DFT results

With LDA, we obtain for a neutral Ti-on-Sb antisite (next to 10 Ti) in Ti10PdSb5 (C2) (32-atom cell) a density of states within about 0.4 eV of the Fermi energy of 1.091 states/eV per atom.

Calculations on In2La4O (I4/mmm, No. 139) with MACE-MPA-0 (machine-learned potential) yield a min. optical phonon freq. at Γ (imag. as negative) of 39.92 1/cm.

Calculations on Cd2Sn4Te5S (Cmmm, No. 65) with optB86b-vdW (remark: doubtful: it includes the strain energy of another functional's geometry) yield a formation enthalpy of -0.32 eV atom⁻¹.

With HSE12, we obtain for PbLa5SiO12 (C2, No. 5) a theoretical energy band gap of 0.00 eV.

Calculations on the (11-20) RhTi2C surface (R-3m, No. 166) (film 4.4 angstroms in thickness) with r2SCAN+SOC yield a vacuum work function of 3.73 eV.

Calculations on molybdenite (molybdenum disulfide) (P63/mmc, No. 194) with r2SCAN+D3(BJ) yield a cell parameter a of 3.169 Å and a c-axis length of 12.34 Å. Experimentally, it has a = 3.16, c = 12.295 Å (hexagonal MoS2 type).

With LAK, we obtain for a neutral Pt vacancy in Mg4Rh2PtAu (R-3m) (32-atom cell, from the pure elements) (remark: doubtful: it includes the strain energy of another functional's geometry) an E_f of 2.37 eV.

With r2SCAN, we obtain for titanium replacing aluminum (TiAl) in G-phase Al12Mn (1 in every 24 substituted) a cell parameter a of 7.426 Å, a ⟨dNN⟩ (dopant site, 11-fold coordination) of 2.764 Å and a relative change in mean atomic volume of 0.268 %.

Calculations on a (100) film of ScGeTe (about 10 Å thick (on the ordered crystal's own axes)) with HSE06 yield a vacuum work function of 4.49 eV.

Calculations on neutral nitrogen at an interstitial site (N(i)) in Al2LaSi2 (P-3m1, No. 164) (45 atoms per supercell) with HSE12+SOC yield a density of states within about 0.4 eV of the Fermi energy of 0.250 states/eV per atom.

With PBEsol, we obtain for a neutral silver vacancy defect (VAg) (site 5 of 5) in CuAg9 (Pmmm, No. 47) (40 atoms per supercell) a density of states within about 0.4 eV of the Fermi energy of 0.265 states/eV per atom.

Calculations on zirconium replacing niobium (ZrNb) (3-fold site) in GaNb3C2 (P63/mmc, No. 194) (1 in every 24 substituted) with r2SCAN yield a cell parameter a of 3.134 Å, a c-axis length of 18.95 Å, a ⟨dNN⟩ (dopant site, 3-fold coordination) of 2.251 Å and a relative change in mean atomic volume of 0.697 %.

With r2SCAN+SOC, we obtain for the (10-10) surface of BaPd2Au (R-3m) (8.0 Å film) (remark: doubtful: it includes the strain energy of another functional's geometry) a surface energy γ of 1.11 J m-2.

Calculations on the (10-10) surface of Ca3IrIn3Ge2 (P-62m) (19.0 Å film) with HSE06 yield a theoretical energy band gap of 0.00 eV.

Calculations on a neutral copper antisite on the rhodium site (CuRh) in Cu2Rh3Y (P6/mmm, No. 191) (36-atom host supercell, chemical potentials taken from the elemental phases) with HSE06 (remark: doubtful: it includes the strain energy of another functional's geometry) yield an E_f of -0.17 eV.

Calculations on gallium replacing cobalt (GaCo) in CoRhMnGe (F-43m, No. 216) (Ga doping level: 25%) with PBEsol+DMFT yield a largest persistent d-electron local moment in the paramagnet of 3.624 μ_B and a max. instantaneous d moment of 3.765 μ_B.